First-principles data

Y on AlN(10-10) by r2SCAN with HSE06 band edges (remark: this method failed its lab check) → Schottky barrier height for electrons 2.05 eV, Schottky barrier height for holes 3.56 eV
Nb3Te4(10-10) contact on Si3Ge(110) [diamond structure (100)] by r2SCAN+rVV10 with HSE06 band edges (remark: this method failed a lab check: a barrier's change between two metals on one substrate) → Schottky barrier height for electrons 0.70 eV, Schottky barrier height for holes 0.13 eV
AuGa in contact with AlGaN2(000-1) by r2SCAN with HSE06 band edges (remark: this method failed its lab check) → Schottky barrier height for electrons 1.95 eV, Schottky barrier height for holes 2.24 eV
NaF(110) (rock salt type) with a W(110) overlayer by r2SCAN+rVV10 with HSE06 band edges → Schottky barrier height for electrons 2.70 eV
Sn on Ge(110) by r2SCAN with HSE06 band edges → Schottky barrier height for electrons 0.64 eV, Schottky barrier height for holes 0.01 eV
LaSe in contact with ZnO(000-1) by r2SCAN with HSE06 band edges (remark: this method failed its lab check) → Schottky barrier height for electrons 1.07 eV, Schottky barrier height for holes 1.43 eV
MgRh in contact with GaSb(100) by r2SCAN with HSE06 band edges (remark: this method failed its lab check) → Schottky barrier height for electrons 0.37 eV, Schottky barrier height for holes 0.16 eV
C49-TiSi2 in contact with Si(111), with Hf segregated at the interface by r2SCAN with HSE06 band edges (remark: this method failed its lab check) → Schottky barrier height for electrons 0.46 eV, Schottky barrier height for holes 0.65 eV